compound; symmetry; method; result
CsCuRhCl6; C2; r²SCAN+rVV10; "VB effective density of states at 300 K 4.4e+20 per cm³; valence-band separation E_v1 − E_v2 within the VBM spin channel 0.13 eV; E_VBM − E_VBM(opposite spin) 0.16 eV"
La6ReO12; R-3; DFT-r2SCAN; "VB effective density of states at 300 K 2.5e+20 per cm³; valence-band separation E_v1 − E_v2 within the VBM spin channel 2.03 eV; E_VBM − E_VBM(opposite spin) 2.12 eV"
Na2SrMnV2O8; P21/c; r²SCAN+U; "VB effective density of states at 300 K 1.4e+20 per cm³; valence-band separation E_v1 − E_v2 within the VBM spin channel 0.09 eV; E_VBM − E_VBM(opposite spin) 1.83 eV"
cerium plutonium oxide (CePuO5); C2/c; DFT-r2SCAN; "VB effective density of states at 300 K 9.1e+19 per cm³; valence-band separation E_v1 − E_v2 within the VBM spin channel 0.17 eV; E_VBM − E_VBM(opposite spin) 0.99 eV"
C10H24CoN2O16S2; P-1; r²SCAN+U+rVV10; "VB effective density of states at 300 K 4.8e+20 per cm³; valence-band separation E_v1 − E_v2 within the VBM spin channel 0.15 eV; E_VBM − E_VBM(opposite spin) 0.13 eV"
niobium vanadium oxide (Nb4VO12); P1; r²SCAN+U; "VB effective density of states at 300 K 8.5e+20 per cm³; valence-band separation E_v1 − E_v2 within the VBM spin channel 1.03 eV; E_VBM − E_VBM(opposite spin) 1.10 eV"
calcium plutonium nitride (Ca3PuN4); C2/m; DFT-r2SCAN; "VB effective density of states at 300 K 1.5e+20 per cm³; valence-band separation E_v1 − E_v2 within the VBM spin channel 0.02 eV; E_VBM − E_VBM(opposite spin) 0.59 eV"
plutonium chloride (PuCl6); R-3; r²SCAN+rVV10; "VB effective density of states at 300 K 4.9e+20 per cm³; valence-band separation E_v1 − E_v2 within the VBM spin channel 0.27 eV; E_VBM − E_VBM(opposite spin) 0.49 eV"
Cs2CeAs2O6; C2/m; r²SCAN+rVV10; "VB effective density of states at 300 K 1.5e+20 per cm³; valence-band separation E_v1 − E_v2 0.45 eV"
NiFe2Br6Cl2; P-3; r²SCAN+U+rVV10; "VB effective density of states at 300 K 1.3e+20 per cm³; valence-band separation E_v1 − E_v2 within the VBM spin channel 0.00 eV; E_VBM − E_VBM(opposite spin) 0.17 eV"
sodium lithium gadolinium bromide (Na2LiGdBr6); R3; r²SCAN+rVV10; "VB effective density of states at 300 K 4.9e+19 per cm³; valence-band separation E_v1 − E_v2 within the VBM spin channel 0.02 eV; E_VBM − E_VBM(opposite spin) 0.11 eV"
rubidium neptunium tin telluride (RbNpSnTe3); P2_1/m; r²SCAN+rVV10; "VB effective density of states at 300 K 1.1e+20 per cm³; valence-band separation E_v1 − E_v2 within the VBM spin channel 0.00 eV; E_VBM − E_VBM(opposite spin) 0.56 eV"